DFT results

When RuO4 adsorbed on a full inhibitor layer of octylphosphonic acid (bound by OctPO3H2 → PC8H18O3* + ½ H2; 5.0 per nm²) on clean TiN(100) (1.78 nm² surface unit cell, gas-phase pressure of 10 Pa) is calculated with transition-state theory on optB88-vdW//r2SCAN+rVV10 (remark: not checked against measurements; its electronic state is in doubt; with estimated vibrations), the log10(equilibrium coverage) of the molecularly adsorbed species at 250 °C, as a fraction of sites and with reactions neglected is 0.0.
We ran transition-state theory on r2SCAN+rVV10 on tetrakis(dimethylamido)hafnium adsorbed on a full inhibitor layer of (dimethylamino)dimethyl(3,3,3-trifluoropropyl)silane (bound by SiMe2(C2H4CF3)(NMe2) → SiC6H13NF3* + CH3*; 1.3 per nm²) on clean (110) facet of W (1.48 nm² surface unit cell, gas-phase pressure of 10 Pa) (remark: not checked against measurements; the inhibitors move aside, over an unknown barrier; with estimated vibrations) and found that its log10(equilibrium coverage) of the molecularly adsorbed species at 250 °C, as a fraction of sites and with reactions neglected is -5.3.
When tetrakis(dimethylamido)hafnium adsorbed on a full inhibitor layer of (dimethylamino)trimethylsilane (bound by SiMe3(NMe2) + H* → SiC3H9* + C2H7N; 3.1 per nm²) on hydroxylated monoclinic HfO2(-111), with 2.3 terminal OH and 2.3 bridging OH per nm² (1.31 nm² cell, gas at 10 Pa) is calculated with transition-state theory on optB88-vdW//r2SCAN+rVV10 (remark: not checked against measurements; with estimated vibrations), the log10(equilibrium coverage) of the molecularly adsorbed species at 250 °C, as a fraction of sites and with reactions neglected is -7.4.
We ran transition-state theory on r2SCAN+rVV10 on Mo(CO)6 adsorbed on a full inhibitor layer of (dimethylamino)dimethyl(octyl)silane (bound by SiMe2(nOct)(NMe2) + H* → SiC10H23* + C2H7N; 2.8 per nm²) on amorphous SiO2 with 4.1 OH per 100 Å² of surface (1.45 nm² surface unit cell, gas-phase pressure of 10 Pa) (remark: not checked against measurements; one patch of a glass that a learned potential made; the slab has a lower form; with estimated vibrations) and found that its log10(equilibrium coverage) of the molecularly adsorbed species at 250 °C, as a fraction of sites and with reactions neglected is -6.0.
We ran transition-state theory on rev-vdW-DF2//r2SCAN+rVV10 on tricarbonyl(trimethylenemethane)ruthenium adsorbed on a full inhibitor layer of FC6H4NH2 (bound by FC6H4NH2 → C6H5NF* + ½ H2; 2.5 per nm²), less one molecule per cell, on bare Ru(0001) (1.57 nm² cell, gas at 10 Pa) (remark: not checked against measurements; it binds more strongly between the inhibitors; with estimated vibrations) and found that its log10(equilibrium coverage) of the molecularly adsorbed species at 250 °C, as a fraction of sites and with reactions neglected is -11.8.